formula & symmetry & case & functional & result \\
\hline
Pt$_{3}$Al & Pm$\bar{3}$m, no. 221 & (001) in-plane biaxial strain of -3.6% & HSE06 & lowest optical-branch frequency at the BZ center (negative for an imaginary mode) 104.0 cm^-1 \\
YAgCuSi$_{2}$ & I$\bar{4}$m2, no. 119 & - & PBEsol & lowest optical-branch frequency at the BZ center (negative for an imaginary mode) 117.0 cm^-1; ρ$_{ab}$ (phonon-limited, 300 K) 10.16 μΩ·cm; c-axis resistivity due to electron-phonon scattering at 300 K 11.83 μΩ·cm; EPC constant λ 0.180; electron mean free path λ (300 K) 19.47 nm \\
ScRh$_{3}$B$_{2}$ & P6/mmm, no. 191 & - & r2SCAN & lattice parameter a 5.340 angstrom; lattice parameter c 3.050 angstrom; mass per unit volume 8.274 g/cm^3; average distance from each atom to its closest neighbor 2.315 angstrom; mean separation ⟨d⟩ between rhodium and its 4 closest neighbors 2.168 angstrom \\
MgTiNi$_{4}$ & F$\bar{4}$3m, no. 216 & - & MACE-MPA-0 (machine-learned potential) & bulk modulus 155 GPa \\